crystal & case & method & remark & energy of mixing from PtSSe and PtSTe as such sheets [meV/atom] \\
\hline
Pt3S3Te2Se & sheet & PET-OMAD-S (machine-learned potential) & doubtful: the cell and its end members may not have kept one structure & 0.886 \\